With HSE06, we obtain for Sn3Sr14As12 in R3, rhombohedral a calculated minimum direct band gap of 1.51 eV.

With HSE06, we obtain for Ti2Gd2O5Te2 in I4/mmm, tetragonal a calculated minimum direct band gap of 0.06 eV.

With r2SCAN+rVV10, we obtain for CaCuInTe3 in P1 a calculated minimum direct band gap of 1.05 eV.

In experiments on Ta2CaO6 (phase not stated), the band gap is 4.0 eV. Calculations on aeschynite-type Ta2CaO6 with HSE06 yield a calculated minimum direct band gap of 5.11 eV, a calculated band gap with SOC of 5.09 eV, a ρ of 7.38 g/cm3 and a decomposition energy ΔE_d (compound minus competing phases) of -25 meV/atom.